Task: estimate the r²SCAN+rVV10 on r²SCAN geometries result for an excess Cu atom in non-crystalline HfSiO4 (charge +2, Fermi level at mid-gap, mean over cells' lowest sites) (remark: not checked against measurements; a learned potential made the glass).
Answer: incorporation energy with respect to bulk Cu 1.78 eV and solution energy referenced to the isolated Cu atom -2.35 eV

Q: What does transition-state theory on rev-vdW-DF2//r²SCAN+rVV10 give for TiCl4 adsorbed on a full inhibitor layer of bis(dimethylamino)dimethylsilane (bound by SiMe2(NMe2)2 → SiC4H12N* + C2H6N*; 1.1 per nm²) on clean TiN (100) facet (1.78 nm² cell, gas at 10 Pa) (remark: not checked against measurements; with estimated vibrations)?
A: The log10(equilibrium coverage) of the molecularly adsorbed species at 250 °C, as a fraction of sites and with reactions neglected is 0.0.

Q: What does ωB97X-D3(BJ) give for the transition state of the gas-phase reaction CH3C(O)OH + cyclo[OSiH2OSiH2OSiH2] → CH3C(O)OSiH2OSiH2OSiH2OH (singlet path; second reactant: a molecular model of a siloxane ring of three Si; surface modeled: silica)?
A: The distance between the H and O atoms of the bond being broken is 1.42 Å, the order of the breaking hydrogen-oxygen bond from Mayer analysis is 0.31, the distance between the Si and O atoms of the bond being broken is 1.96 Å, the order of the breaking silicon-oxygen bond from Mayer analysis is 0.56, the interatomic distance R(H-O) of the incipient bond is 1.05 Å and the Mayer bond order of the incipient H···O bond is 0.71.

Task: estimate the ωB97M-V/SMD//B3LYP-D4 result for the aqueous-phase hydrolysis of the Ga-P linkage by water in the Ga(OH)2(H2O)-PH2 cluster representing GaP (3 further explicit waters, in pure water, hydrolysis) (remark: this method missed its lab check; the metal has fewer neighbors than in many solids, so may react far more easily than its film; the metal may hold too few waters; ωB97M-V's barriers on metals are below measured ones).
Answer: Gibbs free energy barrier at 25 °C (largest rise from the reactants or any preceding minimum) 71.9 kJ/mol and log10 of the per-bond transition state theory rate in s⁻¹ at 25 °C in pure H2O 0.2

Task: estimate the CCSD(T)//ωB97X-D3(BJ) result for gaseous SiH(NHMe) (name: hydrido(methylamido)silicon) (remark: not checked against measurements; more diffuse functions might bind the anion more; the ion is at best metastable).
Answer: adiabatic electron affinity EA_ad -0.03 eV and vertical photodetachment energy of the anion 0.18 eV

Task: estimate the r²SCAN+rVV10 result for a free-standing (001) slab of tetragonal (P42/nmc) HfO2 with 6 cation layers (indexed on a 3.6 × 3.6 × 5.2 Å cell, bare) (remark: the same calculation in HSE06 missed its lab check; the k-mesh can miss a band edge).
Answer: IP (bulk VBM, average of both sides) 8.31 eV

Q: What does HISS give for the F-for-O substitution in amorphous Ga-Zn oxide with 2 Ga to every 1 Zn (at an O site originally bonded to Ga at 1.87 Å, Ga at 1.90 Å, Ga at 1.94 Å) (remark: a learned potential made the glass; not checked against measurements; one site in one model)?
A: The incorporation energy of ½F2 into the O vacancy (initial charge 0, final charge +1, Fermi energy at the CBM, negative if exothermic) is -3.51 eV and the incorporation energy of ½F2 into the O vacancy (initial charge +2, final charge +1, Fermi energy at the CBM, negative if exothermic) is -5.55 eV.

Task: estimate the r²SCAN with a full core hole result for an O atom (neighbours Zn at 1.96 Å (which has 4 O), In at 2.06 Å (5 O), Zn at 2.07 Å (5 O), Zn at 2.24 Å (5 O)) in amorphous In-Ga-Zn oxide (In:Ga:Zn = 1:1:4) (defect-free, quenched sample 3, 1 eV broadening, energy scale calibrated to ZnO's measured peak) (remark: not checked against measurements; a learned potential made the glass).
Answer: X-ray absorption cross-section σ at O K-edge peak 1 of 2 1.08 Mb and O K-edge XAS peak cross-section (peak 2 of 2) 0.70 Mb

Q: What does harmonic transition-state theory on r²SCAN+rVV10//rev-vdW-DF2 give for the reaction SiI3OC(CH3)(CHC(CH3)(O))* → acac* + SiI3* on Co/Si-terminated CoSi(100) (acac: acetylacetonate) (remark: the same calculation in rev-vdW-DF2 missed its lab check on barriers; only an estimate, as no saddle converged; the slab's lower magnetic state isn't used; further bonds break past the saddle)?
A: The log10(k_rev/s⁻¹) at 300 °C, per site at unit coverages is -4.2 and the log10 of the reaction probability per incident gas molecule at 300 °C is 0.0.

Q: What does RPBE//rev-vdW-DF2 give for SiHF2 on the Si-terminated (021) facet of TiSi2 in the C49 structure (axis convention a < c < b) (remark: the same calculation in rev-vdW-DF2 missed its lab check)?
A: The formation energy relative to HF(g), SiH4(g) and H2(g) is -2.40 eV.

Task: estimate the r²SCAN-D4/SMD//B3LYP-D4 result for the Si–Cl bond-breaking reaction between the F⁻ anion and Si(OH)3-Cl with water as solvent (3 further explicit waters, etchant at 1 mol/L, an alternative to the lowest path found, direct path with no adduct) (remark: this method missed its lab check).
Answer: Gibbs free energy barrier at 25 °C (largest rise from the reactants or any preceding minimum) 29.9 kJ/mol

Task: estimate the scalar-relativistic ωB97M-V result for a free pair of neutral arsenic and rhenium atoms (lowest electronic state found, classical scattering by the repulsive part of the potential, by centre-of-mass energy) (remark: not checked against measurements).
Answer: MTCS at 100 eV 4.73 Å², MTCS at 300 eV 3.03 Å², MTCS at 1000 eV 1.71 Å² and MTCS at 3000 eV 0.960 Å²

Task: estimate the LAK on r²SCAN geometries result for an O atom (bonded to 2 In and 1 Ga at 1.81 to 2.08 Å) in amorphous InGaZnO_x (In/Ga/Zn molar ratio 3/1/2) (defect-free, quenched sample 4) (remark: such values missed their lab check; a learned potential made the glass).
Answer: NQCC C_Q for ¹⁷O 3.87 MHz

Q: What does r²SCAN give for O interstitial in amorphous In-Ga-O (In:Ga = 1:2) (at a site where it rests at charge 0 as a peroxide ion, with O bonded to Ga at 1.95 Å, In at 2.31 Å, In at 2.54 Å, and O bonded to In at 2.19 Å, In at 2.22 Å, In at 2.49 Å) (remark: a learned potential made the glass; not checked against measurements, and a related check on crystals missed; one site in one model)?
A: The ε(-2/0) − Ev is 0.59 eV.

Task: estimate the B3LYP-D4/C-PCM result for Si(OH)F2-CH3(aq) (before any attack on the bond shown by the dash).
Answer: Si-C bond distance (bond to the leaving group) 1.822 Å

Q: What does rev-vdW-DF2 give for solid W(C10H9)(allyl)(CO)2 (C10H9 has SMILES Cc1cc2cccc[c-]2c1) (molecular crystal, space group P21/c, 4 formula units per primitive cell, hypothetical packing copied from the Mo analogue)?
A: The density is 2.161 g/cm^3 and the unique-axis cell parameter is 9.171 Å.